{"formula": "Hf3Ta2S2Se8", "sg": "Cm", "xc": "rVV10", "remark": "doubtful: it relaxed to a cell whose proportions differ from the given one's by over 8%", "electronic density of states near the Fermi level (within about 0.4 eV) [states/eV per atom]": 0.319}
{"formula": "ordered Ga0.8Al0.2As0.2Sb0.8", "sg": "Imm2", "case": "neutral aluminum-on-antimony antisite defect (site 1 of 4), 30-site supercell", "xc": "LDA", "maximum site-projected spin moment [μB]": 0.000}
{"formula": "SnB2TiO6", "sg": "R-3", "case": "bismuth incorporated on the titanium sublattice, on 1 of 4 sublattice sites", "xc": "HISS", "remark": "doubtful: the cells may differ in a second way, such as a distortion that only some of them made, so their differences needn't come from the stated change", "theoretical largest energy gap near the Fermi level [eV]": 2.054, "theoretical energy gap between occupied and unoccupied states [eV]": 2.054}
{"formula": "Na2TcI6", "sg": "R-3", "case": "two-dimensional structure, 3L", "xc": "r2SCAN+rVV10", "work function Φ [eV]": 6.1}